Simulation summary

Calculations on YNiO$_{2}$ (space group #123) (in the unit cell of LaNiO$_{2}$) with PBEsol yield a C12 of 134.9 GPa, a C13 of 10.74 GPa, a C33 of 182.5 GPa, a C44 of 14.82 GPa and a Poisson's ratio (Hill) of 0.320.
Calculations on BiAs7S12 (space group Pm) with rev-vdW-DF2 (remark: doubtful) yield a hole eff. mass (directional harmonic avg.) of 2.205 m_e.
Calculations on Pb$_{2}$CdSnTe$_{4}$ (space group #160) (at 0.5 GPa) with r2SCAN yield a computed E$_{g}$ of 0.32 eV.
With MACE-MPA-0 (machine-learned potential), we obtain for Ti2Co3Al (space group Cmmm) a bulk modulus K of 176 GPa.
Calculations on Ta$_{4}$Mo$_{3}$ (space group #139) (under uniaxial strain of +2% in the [100] direction) with revTPSS yield an atomic volume of 16.7 Å³ per atom.
With PET-MAD-S 1.6 (machine-learned potential), we obtain for Ca4Bi2O (space group I4/mmm) (+0.5% uniaxial strain along [100]) a ΔE vs. the undeformed cell of 0.151 meV/atom and a tension-positive uniaxial stress of 0.396 GPa.
With vdW-DF-cx, we obtain for Nb$_{3}$WAl$_{2}$C$_{2}$ (space group #156) a mean density of states in a window of roughly ±0.2 eV centred on E$_{F}$ of 0.375 states/eV per atom.
Calculations on Cu$_{2}$HgSiSe$_{4}$ (space group #121) with WC yield a formation enthalpy of -0.24 eV atom⁻¹.